DFT results

1. reaction of GeF3–OGe(OH)3 (model compound for GeO2) with HF and the H3O⁺ ion that cleaves the Ge–O linkage in water, with 3 extra waters treated explicitly, 1 mol L⁻¹ preassembled etchant, via an associative path other than the lowest path identified: ωB97M-V/C-PCM//B3LYP-D4 (remark: this method missed its lab check; rough, as a constrained structure stands in for a saddle) Gibbs energy barrier at 25 °C (largest rise from the reactants or any minimum reached first) 56.7 kJ/mol
2. Si nitride Si-N scission by H2SO4 (Si(NH2)2F-NHSiH3 cluster, aqueous phase), with 3 extra waters treated explicitly, 1 mol L⁻¹ preassembled etchant, via an associative path other than the lowest path identified: ωB97M-V/C-PCM//B3LYP-D4 (remark: this method missed its lab check; ωB97M-V's Si-N barriers are far below those from measured etch rates) Gibbs energy barrier at 25 °C (largest rise from the reactants or any minimum reached first) 38.9 kJ/mol
3. reaction SiF3-SiH3 + HF (Si-Si cleavage, aqueous, Si cluster model), 3 added explicit waters, c(etchant) = 1 mol/L, associative path instead of the lowest path located: ωB97M-V/SMD//B3LYP-D4 (remark: this method missed its lab check) Gibbs energy barrier at 25 °C (largest rise from the reactants or any minimum reached first) 106.6 kJ/mol
4. Si–O bond cleavage by aqueous OH⁻ at Si(OH)2-O in the Si(OH)2O(SiH2O) ring (a cluster model of strained SiO2), 3 extra explicit H2O, [etchant] = 1 M, associative pathway: PBE0-D3(BJ)/SMD//B3LYP-D4 (remark: this method missed its lab check) Gibbs energy barrier at 25 °C (largest rise from the reactants or any minimum reached first) 43.8 kJ/mol, log10 of the Eyring rate per bond in s⁻¹ (25 °C, 1 mol/L of etchant) 5.1
5. Si-C bond-breaking step in wet etching of low-k SiCOH (modeled by the Si(OH)3-CH3 cluster) by aqueous HF2⁻, 3 added explicit waters, c(etchant) = 1 mol/L, associative path instead of the lowest path located: ωB97M-V/SMD//B3LYP-D4 (remark: this method missed its lab check) Gibbs energy barrier at 25 °C (largest rise from the reactants or any minimum reached first) 155.0 kJ/mol
6. the aqueous cleavage of the Si-O bond of Si(CH3)2(OH)-OSi(OH)3 (a cluster model of a low-k organosilicate) by HF with H3O⁺, 3 further explicit waters, etchant at 1 mol/L, its parts already together, an alternative to the lowest path found, associative path: PBE0-D3(BJ)/SMD//B3LYP-D4 (remark: this method missed its lab check) Gibbs energy barrier at 25 °C (largest rise from the reactants or any minimum reached first) 88.9 kJ/mol
7. cleavage of the Hf–O bond by aqueous F⁻ in the Hf(OH)3-OHf(OH)3 cluster model of HfO2, microsolvated by 3 extra waters, 1 mol/L etchant, metal binds the entering ligand first: LC-ωPBE-D3(BJ)/SMD//B3LYP-D4 (remark: this method missed its lab check; the metal has fewer neighbors than in many solids, so may react far more easily than its film; the metal may hold too few waters; ωB97M-V's barriers on metals are below measured ones; forms with a further bridge, which can be much lower, were left out) Gibbs energy barrier at 25 °C (largest rise from the reactants or any minimum reached first) 52.3 kJ/mol, log10 of the Eyring rate per bond in s⁻¹ (25 °C, 1 mol/L of etchant) 3.6
8. Si nitride Si-N scission by H3PO4 (SiF3-N(SiH3)2 cluster, aqueous phase), 3 extra explicit H2O, [etchant] = 1 M, associative pathway: ωB97M-V/C-PCM//B3LYP-D4 (remark: this method missed its lab check; ωB97M-V's Si-N barriers are far below those from measured etch rates) Gibbs energy barrier at 25 °C (largest rise from the reactants or any minimum reached first) 47.8 kJ/mol, log10 of the Eyring rate per bond in s⁻¹ (25 °C, 1 mol/L of etchant) 4.4